Computed values

Cd2TeSe [P4mm] was studied in PET-OMAD-S (machine-learned potential) (remark: doubtful: it includes the strain energy of another functional's geometry), where its formation enthalpy equals -0.3 eV/atom.

BiSb3SeTe5 [Cm] was studied in PET-MAD-S 1.6+D3(BJ) (machine-learned potential), where its volume per atom equals 32 Å³/atom.

ordered InSe$_{0.5}$S$_{0.5}$ [R3m] was studied in LDA, where its effective mass of electrons equals 0.09 m_e.

Within rev-vdW-DF2, ordered KSnP$_{0.5}$Sb$_{0.5}$ [P3m1] is found to have a hole conductivity effective mass (directional harmonic mean) of 0.266 m_e, a G$_{VRH}$ of 15.40 GPa, an E$_{Hill}$ of 38.25 GPa, a second-order elastic constant C$_{11}$ of 49.25 GPa and a second-order elastic constant C$_{12}$ of 15.40 GPa.

ordered AlP$_{0.75}$As$_{0.25}$ [Cm] was studied in PBEsol, where its formation enthalpy equals -0.5 eV/atom.

ScPb$_{2}$BiO$_{6}$ [Pmm2] was studied in MACE-MPA-0+D3(BJ) (machine-learned potential), where its wavenumber of the lowest-lying optical phonon at the Brillouin zone centre (negative if imaginary) equals -71.50 1/cm.

Au$_{3}$Al$_{2}$GaS$_{6}$ [Cm] was studied in PET-OMat-S (machine-learned potential) (remark: without LO-TO splitting), where its maximum zone-center phonon frequency (no LO-TO splitting) equals 399 1/cm.

Within GFN1-xTB (tight binding), Cu3Cl2Br [Immm] is found to have a computed minimum direct band gap of 1.478 eV.

Nb$_{2}$Si$_{3}$C$_{5}$ [R3m] was studied in PBEsol, where its volume per atom equals 12 Å³/atom.

ThRh2 [P63/mmc] (at 3 GPa) was studied in r2SCAN, where its wavenumber of the lowest-lying optical phonon at the Brillouin zone centre (negative if imaginary) equals 63.29 1/cm.

Within PBEsol, Ca$_{2}$TiPbO$_{6}$ [P4/mmm] is found to have an effective mass of electrons of 0.22 m_e.

Within PET-OMAD-S (machine-learned potential), ordered Sc$_{0.25}$Ga$_{0.5}$Al$_{0.25}$N [Cmmm] (lattice parameters set to ScIn$_{2}$AlN$_{4}$ values) is found to have a wavenumber of the lowest-lying optical phonon at the Brillouin zone centre (negative if imaginary) of -163.1 1/cm.